r²SCAN predicts that SrCaInN [Cmcm] has a permittivity at 633 nm (ε1) of 10 and a permittivity at 633 nm (ε2) of 8.7.
r2SCAN+rVV10 gives rhombohedral La<sub>8</sub>GeSb<sub>3</sub>Te<sub>4</sub> [#166] a permittivity at 633 nm (ε1) of 8.2 and a permittivity at 633 nm (ε2) of 5.5.